Calculated properties

## lead metastannate (PbSnO<sub>3</sub>) in C2/m, monoclinic
rVV10 results
ΔH<sub>f</sub>: -1.53 eV atom⁻¹

## orthorhombic mercuric oxide, -2% equibiaxial strain in (001)
r2SCAN+D3(BJ) results
remark: without LO-TO splitting
ω<sub>max</sub>(Γ): 583 cm-1

## orthorhombic TaWNb₂P₄ in Fmm2
r²SCAN results
theoretical density: 9.023 g/cm^3
average nearest-neighbour interatomic distance: 2.499 Å
cell parameter a: 6.551 Å
lattice constant b: 6.608 Å
lattice parameter c: 11.47 Å
mean Nb-site bond distance (CN = 6): 2.525 Å

## Zn<sub>4</sub>MoZr in F-43m, cubic, +0.5% equibiaxial strain in (111)
PET-OMat-S (machine-learned potential) results
lowest optical phonon frequency at Γ (imaginary shown as negative): 78.94 cm-1

## Zn<sub>3</sub>Se<sub>2</sub>Te in Imm2, orthorhombic, -1.5% equibiaxial strain in (001)
LC-ωPBE results
theoretical energy band gap: 6.70 eV

## Zr<sub>2</sub>NbC in Cmcm, orthorhombic
r²SCAN results
atomic volume: 16.8 Å³ per atom

## PbAu<sub>3</sub>Sr<sub>2</sub> in R-3m, rhombohedral, fixed Sr<sub>2</sub>Au<sub>3</sub>Ge cell
HSE06 results
lowest optical phonon frequency at Γ (imaginary shown as negative): 43.30 cm-1

## Ag4TeS7 in P1
r²SCAN results
direction-averaged optical dielectric constant: 7.263
long-wavelength refractive index n<sub>∞</sub> averaged over polarisation directions: 2.695

## SrGa2SiN4 in I-42m
r²SCAN results
remark: without LO-TO splitting
ω<sub>max</sub>(Γ): 834 cm-1

## AuLu<sub>2</sub>O<sub>2</sub> in I4/mmm, tetragonal
MACE-MPA-0 (machine-learned potential) results
remark: doubtful: it relaxed to a cell whose proportions differ from the given one's by over 8%; without LO-TO splitting
ω<sub>max</sub>(Γ): 499 cm-1

## ordered Ga<sub>0.2</sub>Al<sub>0.8</sub>N in I4/m, tetragonal, +1.5% axial strain along [001] at fixed cross-section
PBEsol results
strain energy: 2.324 meV per atom
uniaxial tensile stress (negative in compression): 5.892 GPa

## AlB4As5 in R3m
PBEsol results
elastic stiffness c33: 281.6 GPa
elastic stiffness c44: 53.46 GPa
Hill-averaged Poisson ratio: 0.235
empirical Vickers hardness estimate: 11.10 GPa
longitudinal sound speed in the polycrystalline material: 6.599 km s⁻¹
speed of sound (shear waves, polycrystal): 3.884 km s⁻¹

## InBa<sub>3</sub>N<sub>3</sub> in P6<sub>3</sub>/m, hexagonal
PBEsol results
ΔH<sub>f</sub>: -0.43 eV atom⁻¹

## VNbTi<sub>4</sub>Si<sub>4</sub> in P4/m, tetragonal
r²SCAN results
DOS near E<sub>F</sub> (about ±0.4 eV): 0.528 states/eV per atom
highest Gamma-point phonon wavenumber of the calculated cell: 473.9 cm-1
enthalpy of mixing ΔH<sub>mix</sub> from the P4/mbm end members Ti<sub>2</sub>NbSi<sub>2</sub> and Ti<sub>2</sub>VSi<sub>2</sub>: 7.569 meV per atom

## AgLaCoAl2 in P4/mmm
r²SCAN results
ΔH<sub>f</sub>: -0.19 eV atom⁻¹

## ordered Zr<sub>0.5</sub>Ti<sub>0.5</sub>GeSi in C2, monoclinic
PET-OMAD-S (machine-learned potential) results
ΔH<sub>f</sub>: -0.58 eV atom⁻¹

## ordered Ga<sub>0.5</sub>Al<sub>0.5</sub>As<sub>0.75</sub>Sb<sub>0.25</sub> in C2, monoclinic, (001)-plane biaxial strain: -3%, cell clamped out of plane
HISS results
theoretical energy band gap: 1.79 eV

## Al<sub>2</sub>MgSe<sub>4</sub> in R-3m, rhombohedral
HSE06+D3 results
atomic volume: 24.1 Å³ per atom

## ordered Cd<sub>0.75</sub>Zn<sub>0.25</sub>S in Amm2, orthorhombic
PBEsol results
atomic volume: 23.2 Å³ per atom

## ZrNi2Ag3 in P6/mmm, on the lattice of ZrNi2Zn3
LDA results
theoretical energy band gap: 0.00 eV

## ZnAuCaSr in Amm2, orthorhombic
PET-OMAD-S (machine-learned potential) results
ΔH<sub>f</sub>: -0.48 eV atom⁻¹

## Tl<sub>2</sub>SBr<sub>3</sub>Cl<sub>3</sub> in Fmm2, orthorhombic
LC-ωPBE results
modulus of rigidity (Hill average): 8.16 GPa
isotropic Young's modulus in the Voigt–Reuss–Hill (VRH) scheme: 20.54 GPa
highest Gamma-point phonon wavenumber of the calculated cell: 327.8 cm-1
Hill-averaged Poisson ratio: 0.258
longitudinal sound speed in the polycrystalline material: 2.223 km s⁻¹
speed of sound (shear waves, polycrystal): 1.269 km s⁻¹

## CsK₄CuO₂S in P4/mmm, on the lattice of RbK4CuO2S
PBEsol+U results
theoretical energy band gap: 1.74 eV

## PoGa<sub>2</sub>S<sub>4</sub> in I4/m, tetragonal, +2.4% equibiaxial strain in (001)
r²SCAN results
theoretical lowest direct band-gap energy E<sub>dir</sub>: 2.228 eV